DFT results

r2SCAN gives hambergite (Be₂BO₄H) a centroid of the Be-projected phonon DOS of 693 1/cm, a centroid of the H-projected phonon DOS of 1735 1/cm, a centroid of the B-projected phonon DOS of 936 1/cm and a centroid of the O-projected phonon DOS of 556 1/cm.
r2SCAN gives Ti₂Na₂As₂O in No. 139 a centroid of the Na-projected phonon DOS of 156 1/cm, a centroid of the Ti-projected phonon DOS of 217 1/cm, a centroid of the As-projected phonon DOS of 149 1/cm and a centroid of the O-projected phonon DOS of 419 1/cm.
r2SCAN gives ScYOSe₂ in No. 129 a centroid of the Y-projected phonon DOS of 176 1/cm, a centroid of the Sc-projected phonon DOS of 194 1/cm, a centroid of the O-projected phonon DOS of 437 1/cm and a centroid of the Se-projected phonon DOS of 129 1/cm.
r2SCAN+U predicts that GaCrF₆ (gallium chromium fluoride) in No. 148 has a centroid of the Ga-projected phonon DOS of 259 1/cm, a centroid of the Cr-projected phonon DOS of 344 1/cm and a centroid of the F-projected phonon DOS of 335 1/cm.